First-principles data

HfZrS4 (space group C2/m) was studied in r2SCAN+rVV10, where its gap slope with pressure equals -182 meV/GPa, its calculated gap slope with log volume equals 5.02 eV, its calculated least direct gap slope with log volume equals 1.82 eV and its hydrostatic bulk modulus equals 27.6 GPa.
Within r2SCAN+rVV10, SrB2Se6 (space group Cmc21) is found to have a gap slope with pressure of -131 meV/GPa, a calculated gap slope with log volume of 3.41 eV, a calculated least direct gap slope with log volume of 3.57 eV and a hydrostatic bulk modulus of 26.1 GPa.
Within DFT (r2SCAN), AlAs<sub>2</sub>O<sub>7</sub>Rb (space group P-1, #2) is found to have a gap slope with pressure of 58.4 meV/GPa, a calculated gap slope with log volume of -3.23 eV, a calculated least direct gap slope with log volume of -3.25 eV and a hydrostatic bulk modulus of 55.4 GPa.
ZnBeS2 (space group Cm) was studied in DFT (r2SCAN), where its gap slope with pressure equals -30.1 meV/GPa, its calculated gap slope with log volume equals 2.63 eV, its calculated least direct gap slope with log volume equals 1.69 eV and its hydrostatic bulk modulus equals 87.1 GPa.
Within DFT (r2SCAN), the indium tungsten oxide In<sub>2</sub>WO<sub>6</sub> (space group P2<sub>1</sub>2<sub>1</sub>2<sub>1</sub>, #19) is found to have a gap slope with pressure of 16.8 meV/GPa, a calculated gap slope with log volume of -2.76 eV, a calculated least direct gap slope with log volume of -2.86 eV and a hydrostatic bulk modulus of 164 GPa.
Within r2SCAN+rVV10, orthorhombic Cs₂AgNbSe₄ (space group Fddd) is found to have a gap slope with pressure of 1.6 meV/GPa, a calculated gap slope with log volume of -0.03 eV, a calculated least direct gap slope with log volume of 0.02 eV and a hydrostatic bulk modulus of 16.7 GPa.
the yttrium copper oxide Y<sub>2</sub>Cu<sub>2</sub>O<sub>5</sub> (space group Pnma, #62) was studied in DFT (r2SCAN), where its gap slope with pressure equals -3.8 meV/GPa, its calculated gap slope with log volume equals 0.43 eV, its calculated least direct gap slope with log volume equals 0.38 eV, its log moment slope with log volume equals 0.30 and its hydrostatic bulk modulus equals 114 GPa.
Within DFT (r2SCAN), CaMgO2 (space group Pnma) is found to have a gap slope with pressure of 42.1 meV/GPa, a calculated gap slope with log volume of -5.34 eV, a calculated least direct gap slope with log volume of -5.34 eV and a hydrostatic bulk modulus of 127 GPa.
the silver copper indium sulfide AgCuIn<sub>2</sub>S<sub>4</sub> (space group I-4, #82) was studied in DFT (r2SCAN), where its gap slope with pressure equals 39.1 meV/GPa, its calculated gap slope with log volume equals -2.60 eV, its calculated least direct gap slope with log volume equals -2.60 eV and its hydrostatic bulk modulus equals 66.5 GPa.
Au<sub>3</sub>S<sub>3</sub>Sb (space group R3c, #161) was studied in DFT (r2SCAN), where its gap slope with pressure equals -149 meV/GPa, its calculated gap slope with log volume equals 4.71 eV, its calculated least direct gap slope with log volume equals 3.79 eV and its hydrostatic bulk modulus equals 31.5 GPa.
the bismuth tin oxide Bi<sub>12</sub>SnO<sub>20</sub> (space group I23, #197) was studied in DFT (r2SCAN), where its gap slope with pressure equals -44.5 meV/GPa, its calculated gap slope with log volume equals 2.69 eV, its calculated least direct gap slope with log volume equals 1.59 eV and its hydrostatic bulk modulus equals 60.5 GPa.
Within r2SCAN+rVV10, C<sub>11</sub>H<sub>14</sub>N<sub>2</sub>OS (space group P-1, #2) is found to have a gap slope with pressure of -51.4 meV/GPa, a calculated gap slope with log volume of 0.56 eV, a calculated least direct gap slope with log volume of 0.43 eV and a hydrostatic bulk modulus of 10.9 GPa.